Formula  Symmetry  Theory  Remark  Result
ordered In$_{0.75}$Al$_{0.25}$Sb  R3m  PET-MAD-S 1.6 (machine-learned potential)  -  volume 33.5 Å³ per atom
Ba$_{4}$Cd$_{2}$BiAsSb$_{2}$  Pm  PBEsol  -  theoretical smallest direct gap 0.448 eV
L10 VPt  -  r²SCAN  without LO-TO splitting  highest zone-center phonon 231 cm⁻¹
Au$_{2}$Ag$_{5}$  C2/m  PET-OMat-S (machine-learned potential)  -  bulk modulus 100 GPa